r2SCAN+D4 run on LaS3 in Cmcm finished: energy barrier for interlayer sliding = 2.76 meV/Å^2, sliding energy barrier (higher value if there are two interlayer gaps) = 2.76 meV/Å^2
r2SCAN run on CMoV in P3m1, C_i finished: binding energy E_b of one inserted C atom = -0.37 eV, ΔV on adding one C atom = 4.4 Å^3, difference in total cell magnetic moment (with minus without one interstitial C atom) = 0.00 μB
r2SCAN run on ScTiN2 in R-3m finished: density = 4.86 g cm⁻³, E_hull (compound itself excluded from the hull) = 6 meV per atom, atomization energy per atom = 6.63 eV/atom, DOS at the Fermi level = 0.25 per eV per atom
r2SCAN+rVV10 run on Cu5Sn2Te7 in C2 finished: density = 6.23 g cm⁻³, E_hull (compound itself excluded from the hull) = -21 meV per atom, atomization energy per atom = 3.38 eV/atom, DOS at the Fermi level = 0.28 per eV per atom
r2SCAN run on Al20BiGd11O48 in F222, (011) surface plane finished: surface energy γ = 1.63 J/m2
an optimally tuned hybrid with spin-orbit coupling run on chalcopyrite As2CdSi finished: computed E_gap = 1.41 eV; vs expt.: band gap = 1.6 eV (chalcopyrite, 298 K)
r2SCAN run on Ge2Ni2U in I4/mmm, (103) surface plane finished: work function Φ = 4.10 eV
r2SCAN run on CoPt2Ti in P4/mmm finished: ΔE_f = -0.76 eV/atom
HSE06 run on Ca3Cl8Na2 in R-3m finished: computed E_g^dir = 6.82 eV
r2SCAN+rVV10 run on Cl2K2ORb2 in I4/mmm finished: B_0 = 20 GPa
r2SCAN+rVV10 run on Ag2CdSnTe4 in I-4 finished: density = 5.96 g cm⁻³, E_hull (compound itself excluded from the hull) = 21 meV per atom, atomization energy per atom = 2.87 eV/atom
r2SCAN run on B5Cu3Pt9 in P-62m finished: rigidity modulus = 43 GPa, Young's modulus E = 123 GPa